DFT results

compound & system & theory & remark & mean cation Bader charge q_Bader in cation plane 19 [e] & mean cation Bader charge q_Bader in cation plane 20 [e] & mean cation Bader charge q_Bader in cation plane 21 [e] & mean cation Bader charge q_Bader in cation plane 22 [e] & mean cation Bader charge q_Bader in cation plane 23 [e] & mean cation Bader charge q_Bader in cation plane 24 [e] \\
\hline
short-circuited Pt(001)/BaTiO3(001)/Pt(001) capacitor with a tetragonal P4mm film & 25-cation-plane film, BaO-ended, fcc Pt epitaxially strained to the film, abrupt interfaces, one polar domain, plane numbering starting at the tail of the polarization & r²SCAN+rVV10 & not checked against measurements & 1.56 & 2.28 & 1.56 & 2.28 & 1.57 & 2.27 \\